* BaW2TeO9 in P21, Te vacancy: HSE (+1/0) charge transition level above the VBM 1.35 eV, donor ionization energy (+1/0) 3.26 eV, (0/-2) charge transition level above the VBM 2.19 eV, (0/-2) charge transition level below the CBM 2.42 eV, (-2/-4) charge transition level above the VBM 2.50 eV, (-2/-4) charge transition level below the CBM 2.11 eV